{"formula": "MoTe2", "case": "sheet", "xc": "r²SCAN", "VBM depth below vacuum [eV]": 5.06}
{"formula": "α-cobalt metal", "sg": "P63/mmc", "xc": "GGA-PBEsol", "remark": "doubtful", "Fermi-surface average of vF [10⁵ m/s]": 3.471}